Cs2LaLuS4 (space group P-3m1) was studied in r2SCAN, where its calculated maximum gap around the Fermi energy equals 2.611 eV and its calculated HOMO-LUMO gap equals 2.611 eV.

Within RS-DDH, neutral Zn on the Cd site in CdZn3S3Se (space group Amm2) (32-site supercell) is found to have a calculated maximum gap around the Fermi energy of 2.446 eV and a calculated HOMO-LUMO gap of 2.446 eV.

Within PBEsol, a neutral missing O atom (site 1 of 3) in Ag6Mo2O7F3Cl (space group P3m1) (38-site supercell) is found to have a maximum host-atom displacement Δr_max of 0.605 angstrom.

Within HSE06, the (11-20) surface of Sn2GeSe3 (space group P3m1) (6.2 Å film) is found to have a mean nearest-neighbor separation of 2.580 angstrom, a slab thickness d between the centres of the outermost atoms of 4.051 angstrom and a shortest nearest-neighbor distance of 2.298 angstrom.

A neutral missing W atom (site 1 of 2) in W2MoVSe8 (space group Pmm2) (24-atom supercell, referenced to the pure elements) was studied in r2SCAN+rVV10, where its E_f equals 5.01 eV.

The (11-20) surface of RbLiGeF6 (space group P312) (5.2 Å film) was studied in r2SCAN, where its mean nearest-neighbor separation equals 1.926 angstrom, its slab thickness d between the centres of the outermost atoms equals 5.943 angstrom and its shortest nearest-neighbor distance equals 1.720 angstrom.

Within N12-SX, the (100) surface of Ag2TeI4 (space group I4/m) (16.0 Å film) is found to have a calculated bandgap energy of 2.00 eV.

Within vdW-DF, Re2STe3 (space group P-1) (remark: doubtful: it includes the strain energy of another functional's geometry) is found to have a ΔEf of -0.03 eV/atom.

Within PBEsol, LaTiSb2 (space group P4/nmm) is found to have a bulk modulus K of 76 GPa.

Within r2SCAN, a neutral missing Zr atom (next to 8 Rh) in Zr3RuRh2 (space group P4/mmm) (24-site supercell) is found to have a density of states N(E) averaged over approximately EF ± 0.4 eV of 0.655 states/eV per atom.

Within SOGGA, the neutral B interstitial in PdAu3Cu2In3 (space group P-62m) (27-site supercell) is found to have a density of states N(E) averaged over approximately EF ± 0.4 eV of 0.288 states/eV per atom.

Within HSE06, the neutral Mg self-interstitial in SrMg2WN4 (space group Pmn21) (32-atom supercell, referenced to the pure elements) (remark: doubtful: it includes the strain energy of another functional's geometry) is found to have an E_f of 4.67 eV.

Al5N2PAs2 (space group Imm2) was studied in OFR2 (remark: doubtful: it includes the strain energy of another functional's geometry), where its ΔEf equals -0.71 eV/atom.

TiMnIrGe (space group F-43m) was studied in PBEsol (remark: without LO-TO splitting), where its highest Γ-point phonon frequency equals 251 cm⁻¹.

Au2Cu3(101) (space group I4/mmm) (9.0 Å thin film) was studied in rMS-RPBEl, where its work function φ equals 4.50 eV.

V8Ni(100) (space group I4/mmm) (4.3 Å thin film) was studied in MACE-MPA-0 (machine-learned potential), where its specific surface energy equals 2.86 J/m^2.